Calculated properties

Cu(C10H13N2O8)⁻ (aq), distorted octahedral, doublet, ligand bound by 2 amine N and 4 carboxyl O, protonated at carboxyl O; ligand, in any protonation state: ethylenediaminetetraacetate by ωB97M-V/SMD//B3LYP-D4 with no outer waters -> E(HOMO) -9.194 eV, energy of the lowest unoccupied molecular orbital (which may be diffuse) -0.146 eV, continuum solvation energy -388.1 kJ/mol, electric dipole moment with respect to the center of mass 25.32 D